Calculated properties

With r²SCAN, we obtain for NiTa$_4$ [I4/m, No. 87] (constrained to the Ta$_4$Pd lattice) a mean distance to the nearest neighbour of 2.798 Å and a mean distance from the Ni site to its 14 nearest neighbours of 3.014 Å.
With r2SCAN+D3(BJ), we obtain for HfTiSnS6 [Cm] a mean distance from the Ti site to its 6 nearest neighbours of 2.452 Å.
With PBEsol+U, we obtain for BiTiO$_3$ [R$\bar{3}$c, No. 167] a density of states within about 0.2 eV of the Fermi level of 0.315 states/eV per atom.
With HSE06, we obtain for Cs3Nb2S11 [C2/c] (remark: doubtful: it includes the strain energy of another functional's geometry) a formation energy of -1.0 eV/atom.
Calculations on Mo2CoPtAl8 [R3] (-4.5% biaxial strain in the (10-10) plane) with LDA yield a density of states within about 0.4 eV of the Fermi level of 0.396 states/eV per atom.
With EV93, we obtain for Rh$_3$Mn$_2$In [P4/mmm, No. 123] (+1.6% [001] uniaxial strain, lateral dimensions fixed) a density of states within about 0.2 eV of the Fermi level of 0.663 states/eV per atom, a spin polarisation near the Fermi level of 70.22 % and a largest spin moment on one atom of 3.559 μB.
With LDA (VWN), we obtain for Au$_4$CoRu$_4$ [I4/mmm, No. 139] (-3.6% (100) biaxial strain) a net magnetic moment of 0.3 μB/atom.
Calculations on AlLaF$_6$ [Fm$\bar{3}$m, No. 225] (uniaxial strain ∥ [110]: +2%) with r²SCAN yield an energy relative to the unstrained cell of 1.010 meV/atom and a uniaxial stress, positive in tension of 0.938 GPa.
Calculations on AuBa$_2$O$_2$F [R$\bar{3}$m, No. 166] with PBEsol yield a volume of 22 Å³/atom.
Calculations on PtTi [R-3m] with PBEsol yield a density of 13.16 g/cm³, a mean distance to the nearest neighbour of 2.743 Å, a lattice constant a of 2.835 Å, a lattice constant c of 13.20 Å and a shortest distance from Pt to another atom of 2.743 Å.
Calculations on PbCoMg [P4/nmm, No. 129] with PET-OMat-S (machine-learned potential) yield a bulk modulus of 52 GPa.
Calculations on MgZn2Te3 [Imm2] with HSE06 yield a volume of 31 Å³/atom.
Calculations on PdNiCo$_2$Fe [P$\bar{1}$, No. 2] (P$\bar{1}$ ordered phase, 60% dissimilar pairs) with r²SCAN (remark: doubtful: it includes the strain energy of another functional's geometry) yield a formation energy of 0.0 eV/atom.
Calculations on C$_{12}$F$_8$N$_4$S$_2$ [C2/m, No. 12] (under 3 GPa pressure) with PBE0 yield a theoretical band gap of 1.3 eV.
Calculations on ordered Rb$_{0.5}$K$_{0.5}$Cu$_2$Cl$_2$I [Pm, No. 6] with r²SCAN yield a mean electron effective mass of 0.41 m_e.
Calculations on TiV$_4$SSe$_9$ [P3m1, No. 156] with LDA yield a density of states within about 0.4 eV of the Fermi level of 0.678 states/eV per atom, a spin polarisation near the Fermi level of 10.67 % and a largest spin moment on one atom of 0.599 μB.
Calculations on Pt$_7$Ta [Fm$\bar{3}$m, No. 225] (constrained to the TaIr$_7$ lattice) with PBEsol yield a density of states within about 0.2 eV of the Fermi level of 0.886 states/eV per atom.
With PET-OMAD-S (machine-learned potential), we obtain for Cd2Hg2ZnSe5 [I-4m2] (+2% uniaxial strain along [001]) an energy relative to the unstrained cell of 0.893 meV/atom and a uniaxial stress, positive in tension of 0.547 GPa.
Calculations on Cu$_2$Ta [I4/mmm, No. 139] with PBEsol yield an elastic constant C13 of 166.7 GPa, an elastic constant C33 of 205.7 GPa, an elastic constant C44 of 116.2 GPa, a Poisson's ratio (Hill average) of 0.361, a longitudinal speed of sound in a polycrystal of 4.526 km/s and a transverse speed of sound in a polycrystal of 2.110 km/s.
With HSE06, we obtain for ordered Cu$_2$Zn$_{0.5}$Cd$_{0.5}$SnS$_4$ [C2, No. 5] a theoretical smallest direct gap of 1.382 eV.
Calculations on UFeGa5 [P4/mmm] (+3% uniaxial strain along [110], other dimensions held) with PBEsol (remark: doubtful) yield a net magnetic moment of 0.2 μB/atom.
Calculations on WMnPb$_2$O$_6$ [C2/m, No. 12] with r²SCAN yield a density of 9.415 g/cm³, a mean distance to the nearest neighbour of 2.084 Å, a lattice constant a of 9.820 Å, a lattice constant b of 5.698 Å, a lattice constant c of 5.802 Å and a β of the conventional cell of 125.5 °.
Calculations on ULi$_4$Rb$_2$O$_6$ [P$\bar{3}$m1, No. 164] with PBEsol (remark: doubtful) yield a mean electron effective mass of 5.74 m_e.
With ADP (force field), we obtain for body-centered cubic Nb (-3% [001] uniaxial strain, lateral dimensions fixed) an energy relative to the unstrained cell of 12.52 meV/atom and a uniaxial stress, positive in tension of -7.711 GPa.
Calculations on W$_5$Ta$_2$Al [Pm, No. 6] with MACE-MPA-0 (machine-learned potential) yield a bulk modulus of 274 GPa.
Calculations on Al$_4$Co$_3$Ag [P4/mmm, No. 123] with r²SCAN yield a density of 6.535 g/cm³, a mean distance to the nearest neighbour of 2.484 Å, a lattice constant a of 2.811 Å, a lattice constant c of 12.63 Å and a mean distance from the Ag site to its 14 nearest neighbours of 2.921 Å.
With GAM, we obtain for Ti2Co3Al3 [P4mm] a volume of 13 Å³/atom.
Calculations on Zn$_6$Cd$_2$Mg [C2/m, No. 12] with SevenNet-0 (machine-learned potential) yield a volume of 18 Å³/atom.
Calculations on Al$_5$Rh$_2$Ti [P2/m, No. 10] with PBEsol yield a density of states within about 0.2 eV of the Fermi level of 0.521 states/eV per atom, a shear modulus (Hill average) of 59.50 GPa, a Young's modulus (Hill average) of 157.4 GPa, a Poisson's ratio (Hill average) of 0.322, a longitudinal speed of sound in a polycrystal of 6.396 km/s and a transverse speed of sound in a polycrystal of 3.275 km/s.
Calculations on ordered Mg$_{0.25}$Cd$_{0.75}$Se [C2/m, No. 12] with CHGNet 0.3.0 (machine-learned potential) yield a volume of 23 Å³/atom.
With optB88-vdW, we obtain for TiMoReSe6 [Cm] (-2.4% biaxial strain in the (010) plane) a density of states within about 0.2 eV of the Fermi level of 0.236 states/eV per atom.
Calculations on Pt$_3$TiHf$_4$ [Cmmm, No. 65] with GAM yield a volume of 19 Å³/atom.